Calculated properties

1. amorphous Al2O3 with 7.2 OH per nm², surface O atom (bonded to H and 2 Al; donating an H bond to O; 2.5 Å below the adsorbate-free surface's top heavy atom) beside intact adsorbed GaMe3, coverage 0.90 per nm²: r²SCAN ΔSCF on r²SCAN+rVV10 geometries (remark: its lab check passed, but had no case like this; one small patch, and a learned potential made the glass; the surface is metastable, as it has a lower form; a bond of the surface opens) core-level O 1s binding energy (from the vacuum level of the adsorbate-free surface, calibrated to one measured line) 537.93 eV, core-level O 1s binding-energy shift (relative to the substrate's own line) 1.90 eV, initial-state part of the O 1s shift (relative to the substrate's own line) 1.36 eV, final-state (screening) part of the O 1s shift (relative to the substrate's own line) 0.54 eV